rev-vdW-DF2 run on iridium monoboride (IrB) in Cmcm, orthorhombic finished: energy of a P63/mmc polymorph relative to this structure = 0.020 eV atom⁻¹, energy of a P-6m2 polymorph relative to this structure = 0.012 eV atom⁻¹